Compound & Case & Theory & Remark & Initial-state part of the Co 2p3/2 shift (relative to Co bonded to N and 3 C in gaseous Co(CO)3(NO)) [eV] \\
\hline
Si(100)-(2×1) with two H atoms per dimer, one at each end & Co atom (in C3CoNO4; bonded to 3 C and N) of reacted Co(CO)3(NO) (inserted into a surface Si-Si bond), at a coverage of 0.85/nm² & r²SCAN ΔSCF on r²SCAN+rVV10 geometries & not checked against measurements; other products may be lower; less sure for a transition metal in a compound & -0.50 \\